DFT results

| Formula | Space group | Functional | Result |
|---|---|---|---|
| MoMnMg2O6 | P1, No. 1 | r2SCAN+U | dNN(Mo–O) 1.83 Å; dNN(Mn–O) 1.90 Å; dNN(Mg–O) 2.00 Å |
| CoMgCaF6 | P-31c, No. 163 | r2SCAN+U | rate of change of the band gap with pressure -8.2 meV/GPa; computed hydrostatic deformation potential of the gap (dE_g/dlnV) 0.66 eV; computed logarithmic volume derivative of the minimum direct bandgap 0.62 eV; d ln M/d ln V -0.01; bulk modulus B 80.5 GPa |
| InSc2CuS4 | Cmcm, No. 63 | r2SCAN shifted to the HSE06 gap | computed offset of the absorption onset above the band gap 0.45 eV; energy at which direct absorption first reaches 10 per micrometre 2.51 eV; direct-transition absorption coefficient α(589 nm) 4.4 per μm; photovoltaic efficiency limit of a 0.5 μm film from direct optical transitions 17.2 % |
| CaBaGe4 | Immm, No. 71 | r2SCAN | spectral reflectance R(λ) at 450 nm 46 %; spectral reflectance R(λ) at 550 nm 39 %; spectral reflectance R(λ) at 633 nm 37 %; spectral reflectance R(λ) at 650 nm 37 % |